amorphous ZrSiO4 network, one Kr atom, at the bottleneck of one simulation cell, centered 1.65 Å from the nearest atom of the unperturbed glass, shortest guest–host contact Kr···O 2.58 Å by rev-vdW-DF2 on r²SCAN+rVV10 geometries (remark: not checked against measurements; a learned potential made the glass; bonds of the glass change; what the saddle joins is unconfirmed) => barrier to permeation (highest point of the easiest path through the glass, relative to the free gas) 3.79 eV, barrier to diffusion (highest point of the easiest path through the glass, relative to the lowest site) 3.69 eV
amorphous Ta2O5 network, one Kr atom by PBE0-D3(BJ) on r²SCAN+rVV10 geometries (remark: not checked against measurements; a learned potential made the glass; in some cells one of the path's saddles is unconfirmed, so the barrier may be too low, or the energy may include a settling of the glass) => barrier to permeation (highest point of the easiest path through the glass, relative to the free gas, median over 5 cells) 3.64 eV, barrier to diffusion (highest point of the easiest path through the glass, relative to the lowest site, median over 5 cells) 3.07 eV